Calculated properties

Task: estimate the vdW-DF-cx result for BiSbTe3 (No. 8) (P = 1 GPa) (remark: doubtful).
Answer: N(E) within ~0.2 eV of EF 0.070 states/eV per atom

Task: estimate the PBE+D3(BJ) result for ZrSSe (No. 164) (at the lattice parameters of SnSSe).
Answer: lowest zone-centre optic mode frequency (negative when imaginary) 27.15 1/cm

Q: What does PET-OMAD-S (machine-learned potential) give for HfNi2Si2 (I4/mmm) (-1% biaxial strain in the (001) plane)?
A: The strain energy is 1.699 meV atom⁻¹ and the mean in-plane normal stress in the tension-positive convention is -1.745 GPa.

Task: estimate the r2SCAN+rVV10 result for ordered In0.875Ga0.125Te0.125Se0.875 (No. 156).
Answer: unit-cell parameter a 4.025 Å, c-axis length 33.76 Å, volumetric mass density 5.447 g cm⁻³ and avg. NN distance rNN 2.641 Å

Task: estimate the PBEsol result for Co5Ni2SiGe3 (No. 187) (P = 6 GPa).
Answer: magnetic moment per atom 0.18 Bohr magnetons per atom

Q: What does r2SCAN give for AgTiAl2 (No. 187)?
A: The theoretical bandgap energy is 0.00 eV.

Task: estimate the revPBE result for TaTiN2 (No. 123) (biaxial ε∥ = +1.6%, (001) plane) (remark: doubtful).
Answer: strain energy 10.82 meV atom⁻¹

Task: estimate the LDA result for ordered Ga0.25Al0.75BN2 (No. 25) (remark: doubtful: it includes the strain energy of another functional's geometry).
Answer: ΔEf -0.91 eV per atom